Calculated properties

We ran r2SCAN meta-GGA on an In atom (bonded to 5 O; to 6 O without the defect; 2.06 Å from the defect) at an O vacancy (charge 0; the missing O was bonded to 3 In; nearest metals In at 1.6 Å, In at 2.0 Å, In at 2.1 Å, Zn at 3.6 Å and Zn at 3.6 Å) in amorphous indium zinc oxide with an atomic In:Zn ratio of 2:1 (remark: such values missed their lab check, which had only other elements; a learned potential made the glass) and found that its ¹¹⁵In quadrupole coupling C_Q (eQV_zz/h) is -191 MHz and its quadrupole asymmetry parameter η is 0.73.
We ran r2SCAN meta-GGA on an In atom (bonded to 6 O; 3.01 Å from the defect) at interstitial H (charge -1; as H on metal; nearest metals In at 1.9 Å, In at 1.9 Å, In at 2.3 Å, In at 3.0 Å and Zn at 3.6 Å) in amorphous indium zinc oxide with an atomic In:Zn ratio of 5:1 (remark: such values missed their lab check, which had only other elements; a learned potential made the glass; usually not the lowest form at this charge) and found that its ¹¹⁵In quadrupole coupling C_Q (eQV_zz/h) is -154 MHz and its quadrupole asymmetry parameter η is 0.42.
We ran LAK on r²SCAN geometries on an In atom (bonded to 5 O; to 6 O without the defect; 2.58 Å from the defect) at interstitial H (charge -1; as a hydroxyl; nearest metals Zn at 2.4 Å, In at 2.6 Å, Ga at 2.6 Å, In at 2.7 Å and In at 2.9 Å) in amorphous In-Ga-Zn oxide (In:Ga:Zn = 3:1:1) (remark: such values missed their lab check, which had only other elements; a learned potential made the glass; metals trap two of the electrons, and in HSE06 such forms are almost never as stable as charge +1; includes a lasting rearrangement of the glass) and found that its ¹¹⁵In quadrupole coupling C_Q (eQV_zz/h) is 185 MHz.
When an In atom (bonded to 5 O at 2.07 to 2.21 Å) in amorphous indium gallium oxide with an atomic In:Ga ratio of 3:1 (defect-free, quenched sample 8) is calculated with r²SCAN with semicore states (remark: such values missed their lab check, which had only other elements; a learned potential made the glass), the ¹¹⁵In quadrupole coupling C_Q (eQV_zz/h) is 233 MHz.
We ran HSE06 on r²SCAN geometries on an In atom (bonded to 5 O; 3.84 Å from the defect) at interstitial H (charge -1; as a hydroxyl; nearest metals Ga at 2.6 Å, In at 2.7 Å, In at 2.7 Å, In at 2.8 Å and Ga at 3.0 Å) in amorphous indium gallium oxide with an atomic In:Ga ratio of 2:1 (remark: such values missed their lab check, which had only other elements; a learned potential made the glass; it may ionize in a larger cell; metals trap two of the electrons, and in HSE06 such forms are almost never as stable as charge +1) and found that its ¹¹⁵In quadrupole coupling C_Q (eQV_zz/h) is -342 MHz.
When an In atom (bonded to 6 O; 2.80 Å from the defect) at interstitial H (charge +1; as a hydroxyl; nearest metals Ga at 2.5 Å, Ga at 2.6 Å, Ga at 2.6 Å, Zn at 2.7 Å and In at 2.8 Å) in In-Ga-Zn oxide (amorphous, 2:3:1 metal atomic ratio) is calculated with LAK on r²SCAN geometries (remark: such values missed their lab check, which had only other elements; a learned potential made the glass), the ¹¹⁵In quadrupole coupling C_Q (eQV_zz/h) is 249 MHz.
We ran LAK on r²SCAN geometries on an In atom (bonded to 6 O at 2.13 to 2.28 Å) in amorphous indium gallium oxide with an atomic In:Ga ratio of 1:1 (defect-free, quenched sample 7) (remark: such values missed their lab check, which had only other elements; a learned potential made the glass) and found that its ¹¹⁵In quadrupole coupling C_Q (eQV_zz/h) is 124 MHz.
When an In atom (bonded to 4 O; to 5 O without the defect; 2.46 Å from the defect) at an O vacancy (charge +2; the missing O was bonded to 4 In; nearest metals In at 2.3 Å, In at 2.5 Å, In at 2.6 Å, In at 2.9 Å and In at 3.2 Å) in In-Ga-Zn oxide (amorphous, 3:2:1 metal atomic ratio) is calculated with r2SCAN meta-GGA (remark: such values missed their lab check, which had only other elements; a learned potential made the glass), the ¹¹⁵In quadrupole coupling C_Q (eQV_zz/h) is -272 MHz and the quadrupole asymmetry parameter η is 0.71.